Computed values

Within r²SCAN+rVV10, polar orthorhombic (Pca21) HfO2 with La on 6.25% of the cation sites and H on 3.12% of the anion sites (stress-free, one quasi-random Hf30La2O62H2 cell) (remark: not checked against measurements) is found to have a BH of 212 GPa and a VRH shear modulus of 111 GPa.
Indium diffusion by exchange with a vacancy in NiSi2 (Fm-3m, #225) (on Si's site, paired with a vacancy of Si) was studied in r2SCAN (remark: not checked against measurements; an upper bound; activation energies built on it missed their lab check), where its 3D migration barrier equals 1.38 eV and its peak energy of the highest impurity–vacancy exchange step, measured from the most strongly bound impurity–vacancy pair equals 0.54 eV.
The (Sc_Al + V_N) complex in AlN (charge +1, atom: Sc with 4 N at 2.02 to 2.88 Å, part of the defect) was studied in r2SCAN (remark: leaves out electrons in basins with no nucleus), where its ground-state q_Bader(Sc) equals 1.76 e.
Within r²SCAN ΔSCF on r²SCAN+rVV10 geometries, an O atom (bonded to C and Si; one of 3 alike) of intact adsorbed (3-aminopropyl)triethoxysilane on amorphous SiO2 with 4.1 F per nm² (coverage 0.69 per nm²) (remark: not checked against measurements; one small patch, and a learned potential made the glass; the surface is metastable, as it has a lower form) is found to have a core-level O 1s binding-energy shift (relative to O bonded to C and Si in gaseous APTES) of 0.69 eV, an initial-state part of the O 1s shift (relative to O bonded to C and Si in gaseous APTES) of 1.27 eV and a final-state (screening) part of the O 1s shift (relative to O bonded to C and Si in gaseous APTES) of -0.58 eV.
SiH4* → SiH3* + H* on Nb-precovered, Si-terminated NbSi2(10-12) (16.9 Nb/nm²) (1.53 nm² cell) was studied in RPBE//rev-vdW-DF2 (remark: the surface itself rearranges; counts from the reactant's rearranged layer; the layer is metastable), where its energy of the activated complex relative to the reactant in the gas phase equals -1.81 eV.
Within r²SCAN on HSE06 geometries, the (Ag_Zn + N_O) complex in ZnO (charge -1, spin 1/2, about C3v symmetry, nucleus: O with 4 Zn at 1.98 Å, 5.41 Å from the atom with the most spin) is found to have an eQV_zz/h at the ¹⁷O nucleus of 0.15 MHz and a spin-up minus spin-down electron count in the atom's Voronoi cell of 0.002 electrons.
Within r²SCAN ΔSCF, the (F_C + Mg_Si) complex in 4H-SiC (P6_3mc, #186) (4H polytype, charge -1, on the C site with 4 Si at 1.89 Å and the Si site with 4 C at 1.89 to 1.90 Å, atom: C with 3 Si at 1.81 to 1.82 Å and 1 Mg at 2.06 Å, 2.1 Å from the defect) (remark: such values missed their lab check) is found to have a carbon 1s core-electron binding energy minus its value at the same site in the defect-free lattice of -1.62 eV, a C 1s core-level shift with respect to the site-averaged pristine bulk value of -1.60 eV, an initial-state C 1s binding-energy shift with respect to the corresponding site in the pristine crystal of -1.63 eV and a ΔEB(C 1s) due to final-state effects (vs. the same site in the pristine host) of 0.01 eV.
Au self-diffusion along the Σ5 (001) twist grain boundary in fcc Au was studied in PBEsol (remark: the same calculation in r2SCAN missed its lab check), where its Ea along [310], with any defect formation energy included equals 0.59 eV and its Ea along [-130], with any defect formation energy included equals 0.55 eV.
Within HSE06, the (Au_Si + Ga_Si) complex in Si (net spin 1 μB at charge +1 and 2 μB at charge 0) (remark: the spin is unsure; from an extrapolated curve; such barriers missed their lab check, and real ones can be far lower) is found to have a classical barrier for electron capture at charge state +1 (configuration-coordinate diagram) of 2.42 eV and a classical barrier to hole trapping by the defect in charge state 0, from configuration-coordinate curves of 0.07 eV.
the reaction 2 Al(CH3CH(CH2)CH3)3(g) + Cu(acac)2(g) → CuAl2(s) + 3/2 CH3CHCHC(CH3)O(g) + 6 CH3C(CH2)CH3(g) + 5/2 CO(g) + 4 H2(g) (acac: acetylacetonate) was studied in rev-vdW-DF2 (remark: this method missed its lab check, putting depositions too far uphill), where its ΔE_rxn (electronic) equals 6.77 eV, its Gibbs free energy of reaction at 200 °C and 1 bar partial pressure of each gas equals -2.42 eV, its Gibbs free energy of reaction at 300 °C and 1 bar partial pressure of each gas equals -4.06 eV and its Gibbs free energy of reaction at 400 °C and 1 bar partial pressure of each gas equals -5.70 eV.
Within LAK on r²SCAN geometries, an H atom (neighbours Ga at 1.70 Å (which has 5 O), Ga at 1.76 Å (4 O); nearest O at 2.37 and 2.40 Å) at an O vacancy holding one H (charge 0; as H on metal; the missing O was bonded to 4 Ga; nearest metals Ga at 1.7 Å, Ga at 2.0 Å, Ga at 2.1 Å, Ga at 2.1 Å and Ga at 3.3 Å) in amorphous In-Ga oxide (In:Ga = 1:2) (remark: not checked against measurements; a learned potential made the glass; this form is never the stable one in HSE06) is found to have a ¹H isotropic hyperfine parameter a of 9.3 MHz, a smallest-magnitude principal value of the ¹H hyperfine tensor of 7.9 MHz, an intermediate-magnitude principal value of the ¹H hyperfine tensor of 8.5 MHz and a ¹H hyperfine coupling tensor principal component (largest in magnitude) of 11.6 MHz.
a vacuum-separated Hf0.5Zr0.5O2 (100) slab containing 6 cation planes and constructed from the non-centrosymmetric orthorhombic structure (space group Pca2_1) (polar axis c, Hf and Zr in alternate planes, 1×2 cell, bare, doped with 2 Nd for Hf and 1 O vacancy per 51 Å² cell, dopants in the outermost cation layer at the face with the lower vacuum level before doping) was studied in PBEsol on r²SCAN+rVV10 geometries (remark: the same calculation in r2SCAN+rVV10 missed its lab check; the doped film is only metastable; the doped film is only metastable with the dopants in the middle), where its energy of segregation from the centre of the film (negative if favourable) equals -0.828 eV per Nd.
an In vacancy with added 2 H near the interface of amorphous HfO2 on amorphous In2O3 (0.8 Å into the amorphous In2O3 from interface 1) was studied in HSE06 (remark: one site in one model; a metastable level; the glass itself may hold the carrier; this method missed its lab check), where its Fermi level above the amorphous In2O3 VBM at which charge states 0 and -1 have equal formation energy equals 0.88 eV.
Within PBE0-D3(BJ)//ωB97X-D3(BJ), the gas-phase dissociative ionization e⁻ + NbCl5(OMe2) → NbCl4(OMe2) + Cl⁺ + 2 e⁻ (remark: not checked against measurements) is found to have a thermodynamic threshold (T = 0 K) of 15.81 eV.
A neutral Sb atom on N's site in bare AlN(000-1)-2×2 surface with Al adatoms (1.00 nm² cell) was studied in r²SCAN+rVV10, where its mean length of the Sb atom's bonds to the host in the fifth atomic layer equals 2.56 angstrom.
Within r²SCAN on r²SCAN+rVV10 geometries, a vacuum-separated Hf0.5Zr0.5O2 (100) slab containing 8 cation planes and constructed from the tetragonal structure (space group P42/nmc) (indexed on a 3.6 × 3.6 × 5.2 Å cell, Hf and Zr in alternate planes, with 3 × (O replaced by 2 F) on each face per 37 Å² cell) (remark: not checked against measurements; it may have no barrier to the lower form; only metastable) is found to have an absolute value of the vacuum-level discontinuity across the film of 0.10 eV.
Be on Ga's site next to F on O's site in β-Ga2O3 (C2/m) (charge +1, at a 4-fold site of Ga and a 3-fold site of O, C1 symmetry, local vibrational mode: the only one, mainly a stretch of O-Be) was studied in r2SCAN (remark: its lab check passed, but had no case like this; a nearby empty level may soften the modes too much; may lie within the host's longitudinal optical band), where its ω_harm equals 836 cm^-1 and its harmonic vibrational frequency with ¹⁸O substituted for ¹⁶O at an O site 1.58 Å from the defect Be atom equals 827 cm^-1.
The (La_Hf + Ti_Hf) complex in zircon-type HfSiO4 (charge +1, spin 1, about C1 symmetry, nucleus: O with 1 Si at 1.66 Å and 2 Hf at 2.20 to 2.29 Å, 8.21 Å from the atom with the most spin) was studied in PBEsol on HSE06 geometries (remark: the sign means little, as η is near 1), where its eQV_zz/h at the ¹⁷O nucleus equals 3.54 MHz.
the reactant complex (RC) for IrCl(CO)3 + (CH3)3CNH2 → Ir((CH3)3CNH)(CO)3 + HCl (protolysis, gas phase) (singlet) was studied in PW6B95-D3(BJ)//ωB97X-D3(BJ) (remark: not checked against measurements), where its H − H(separated reactants) at 298 K equals -29.3 kJ/mol.
hydroxylated monoclinic ZrO2(001), with 7.5 bridging OH per nm², after adsorbing 0.9 HF per nm² (1.07 nm² cell) was studied in r²SCAN+rVV10, where its q_Zr from Bader analysis before modification, averaged over surface Zr that will bond to 1 added F equals 2.65 e, its Q_Bader (mean, after modification) of surface Zr bonded to 1 added F equals 2.74 e, its ⟨d(Zr–O)⟩ of the intact back bonds before modification for surface Zr bonded to 1 of the added F atoms equals 2.110 angstrom and its mean d(Zr–O) of intact back bonds, post-modification, surface Zr with 1 added F equals 2.174 angstrom.
Zn/Mo co-doped rocksalt AlN with 25% Zn and 8.33% Mo on the cation sites (stress-free, one quasi-random Al32Zn12Mo4N48 cell) was studied in HSE06 on r²SCAN+rVV10 geometries (remark: the same calculation in r2SCAN+rVV10 missed its lab check; an electronic state is unsure; a structure has almost no gap, so the k-mesh may be too coarse), where its energy above the wurtzite phase equals 320.5 meV per formula unit.
C on O's site next to Si on Hf's site in HfO2 (Pca21) (charge +1, spin 1/2, on the O site with 4 Hf at a mean 2.18 Å, about C1 symmetry, nucleus: Hf with 6 O at 1.99 to 2.28 Å and 1 C at 2.35 Å, 2.35 Å from the atom with the most spin) was studied in r²SCAN on HSE06 geometries (remark: the electron may be partly the host's own), where its spin-up minus spin-down electron count in the atom's Voronoi cell equals -0.004 electrons.
An O atom (bonded to 3 In; to 3 In and 1 Ga without the defect; 2.78 Å from the defect) at an O vacancy (charge +2; the missing O was bonded to 1 In and 2 Ga; nearest metals Ga at 1.9 Å, In at 2.0 Å, Ga at 2.2 Å, In at 2.9 Å and Ga at 3.6 Å) in amorphous In-Ga-Zn oxide (In:Ga:Zn = 2:3:1) was studied in r2SCAN (remark: not checked against measurements; a learned potential made the glass; includes a lasting rearrangement of the glass; without the cell's charged background, about 0.2 eV higher per unit of positive charge; with the core hole its sign may differ), where its initial-state O 1s core-level binding energy shift relative to the O average in the defect-free film equals -0.10 eV and its O 1s binding energy shift without final-state effects, relative to the same atom in the absence of the defect equals -0.12 eV.
An ordered monolayer of the amine C18H39N (R-NH2 → RNH2*, R = octadecyl) on clean platinum (111) surface was studied in r²SCAN+rVV10 on rev-vdW-DF2 geometries (remark: not checked against measurements; a small difference, which magnifies errors), where its differential reaction energy per molecule from 3.75 to 4.28 molecules/nm² (negative = favorable) equals -1.6 eV and its differential reaction energy per molecule from 4.28 to 5.00 molecules/nm² (negative = favorable) equals -1.7 eV.
a (110) superlattice of perovskite BaTiO3 and CaTiO3 (1 and 1 cation planes in turn, stress-free, space group Amm2, pseudocubic axes a ≤ b) was studied in PBEsol on r²SCAN+rVV10 geometries (remark: this method missed its lab check; functionals give different forms of the perovskite cell), where its electronic contribution to the permittivity along a equals 5.74, its high-frequency relative permittivity ε∞ in the b direction equals 4.94 and its ε∞ (E ∥ c) equals 5.75.
Within rev-vdW-DF2, AlCpCl2 adsorbed on Al-terminated D023-ZrAl3(110) (remark: this method missed its lab check on binding energies) is found to have a Gibbs adsorption energy within the harmonic approximation at 200 °C and 10 Pa of -0.99 eV, a Gibbs adsorption energy within the harmonic approximation at 300 °C and 10 Pa of -0.72 eV and a Gibbs adsorption energy within the harmonic approximation at 400 °C and 10 Pa of -0.45 eV.
Within rev-vdW-DF2, the band of the O-C stretch of CH2 bonded to two Mo and O (one mode per cell) at the reacting site after the step OMe* → H2C=O* + H* (earlier: OMe is adsorbed alone) on bare Mo(110) (1.1 nm² cell) (remark: not checked against measurements; the product may have lower forms) is found to have a per-cell infrared absorption intensity for light polarized normal to the surface of 0.3 km/mol.
Within LAK on r²SCAN geometries, an O atom (bonded to 2 Ga and 1 Zn; 3.00 Å from the defect) at interstitial H (charge -1; as H on metal; nearest metals Ga at 1.5 Å, Ga at 2.5 Å, Ga at 2.8 Å, Ga at 2.9 Å and Ga at 2.9 Å) in amorphous Ga-Zn oxide (Ga:Zn = 5:1) (remark: such values missed their lab check; a learned potential made the glass; usually not the lowest form at this charge; includes a lasting rearrangement of the glass; the sign means little, as η is near 1) is found to have a ¹⁷O QCC (C_Q) of 4.36 MHz.
Within DD-PBE0 on HSE06 geometries, the (Ga_Mg + V_Mg) complex in MgO (charge 0, spin 1/2, about Cs symmetry, nucleus: O with 5 Mg at 2.13 to 2.23 Å, with the most spin) (remark: HSE06, which gave the structure, may spread the hole too far) is found to have an isotropic hyperfine parameter a for ¹⁷O of -53.3 MHz, an anisotropic ¹⁷O hyperfine coupling constant b (A∥ = a + 2b) of -124 MHz, an eQV_zz/h at the ¹⁷O nucleus of -15.8 MHz and a spin-up minus spin-down electron count in the atom's Voronoi cell of 0.846 electrons.
Within HSE06 on r²SCAN geometries, interstitial Ag in amorphous Si4O5N2 (mean over cells' lowest sites) (remark: not checked against measurements; a learned potential made the glass; charge or spin leaves the guest in some cells) is found to have a trap level Et − Ev (+1/0) of 3.07 eV and a trap level Et − Ev (0/−1) of 3.44 eV.
Within r2SCAN, tin diffusion by exchange with a vacancy in Mo3Si (Pm-3n, #223) (on Mo's site, paired with a vacancy of Mo) is found to have a Bader charge on Sn at the saddle point of 0.06 e, a local magnetic moment on Sn in the transition state of 0 Bohr magnetons, a saddle-point relaxation volume of 5.0 Å3, a minimum Sn-Mo distance at the transition state of 2.63 angstrom and a minimum Sn-Si distance at the transition state of 2.72 angstrom.
The reaction Si-Si + HCl → Si-Cl + H-Si of one molecule with one Si-Si bond in amorphous hydrogenated silicon-rich nitride (SiN:H) with 13 atomic percent hydrogen (simulation cell Si52N56H16) (at one 2.44 Å bond picked as typical, with the attacked Si bonded to 3 N and 1 Si, and the leaving Si to 3 N and 1 Si at angles of 90°, 114° and 119° to the bond, at the transition state) was studied in r²SCAN+rVV10 (remark: the glass is a bond-switching model), where its q_Bader(attacked Si) equals 2.36 e, its partial charge (Bader) on the leaving Si equals 2.28 e, its Bader charge of the chlorine from the molecule equals -0.41 e and its net atomic charge of the transferred H from Bader analysis equals 0.23 e.